{"compound": "3C-SiC", "space_group": "F-43m", "system": "Pb on C's site, charge +3, 3 unpaired electrons, no free-carrier scattering, 1e20 defects/cm³", "method": "r2SCAN + T-matrix and Boltzmann transport", "remark": "this method missed its lab check on dopants that give free carriers; the defect's scattering is probably a little low; leaves out scattering by the defect's spin or reorientation", "lattice contribution to the thermal conductivity at 200 K [W/(m K)]": 173, "lattice contribution to the thermal conductivity at 400 K [W/(m K)]": 129, "lattice contribution to the thermal conductivity at 600 K [W/(m K)]": 101}
{"compound": "c-indium sesquioxide", "system": "interstitial nitrogen atom, [defect] = 1×10²⁰ cm⁻³, q = +3, ignoring scattering from mobile carriers", "method": "PBEsol (partly with r2SCAN force constants) + T-matrix and Boltzmann transport", "remark": "the same calculation in r2SCAN missed its lab check on dopants that give free carriers; the defect's scattering is probably a little low; rough, as an atom is too loosely held to be harmonic", "lattice contribution to the thermal conductivity at 200 K [W/(m K)]": 12.9, "lattice contribution to the thermal conductivity at 400 K [W/(m K)]": 6.99, "lattice contribution to the thermal conductivity at 600 K [W/(m K)]": 5.05}
{"compound": "indium(III) arsenide (InAs)", "system": "interstitial magnesium atom, [defect] = 1×10²⁰ cm⁻³, q = +2, ignoring scattering from mobile carriers", "method": "HSE06 (partly with r2SCAN force constants) + T-matrix and Boltzmann transport", "remark": "the same calculation in r2SCAN missed its lab check on dopants that give free carriers; the defect's scattering is probably a little low", "lattice contribution to the thermal conductivity at 200 K [W/(m K)]": 27.7, "lattice contribution to the thermal conductivity at 400 K [W/(m K)]": 14.4, "lattice contribution to the thermal conductivity at 600 K [W/(m K)]": 9.42}